Simulation summary

* Ru(acetylacetonato)3 on (0001)-oriented Ru with predeposited Zn at an areal density of 15.7 atoms/nm², 1.59 nm² cell, acac: acetylacetonate: optB88-vdW//rev-vdW-DF2 (remark: the same calculation in rev-vdW-DF2 missed its lab check on clean surfaces; it binds differently on the clean surface) change in adsorption energy from the clean surface (positive if weaker) 2.31 eV